DFT results

Within HSE12s, ordered AgInTe0.5Se1.5 in C2 is found to have a calculated band gap of 1.1 eV.
Within PET-OMAD-S (machine-learned potential), Al2CTe in I-42d is found to have a shear modulus (Hill average) of 55.39 GPa, a Young's modulus (Hill average) of 138.9 GPa, an elastic constant C11 of 147.7 GPa, an elastic constant C12 of 52.99 GPa, an elastic constant C13 of 77.50 GPa and an elastic constant C33 of 135.2 GPa.